DFT results

intermediate of the gas-phase reaction Hf(N(CH3)2)3Cp + SiH(NH2)3 → HfH(N(CH3)2)2Cp + Si(NH2)3(N(CH3)2), singlet, with both the old and the new bonds; second reactant: a molecular model of a hydride on nitride; surface modeled: silicon nitride by ωB97M-V//ωB97X-D3(BJ) (remark: not checked against measurements) → enthalpy relative to the separated reactants at 298 K -30.0 kJ mol⁻¹
3C-SiC, N(C)-V(C), 3C polytype, charge state 0, S = 1/2, approximately Cs symmetry by r2SCAN on HSE06 geometries → integrated spin density summed over all C sites 0.36 electrons, integrated spin density summed over all N sites -0.01 electrons, integrated spin density summed over all Si sites 0.65 electrons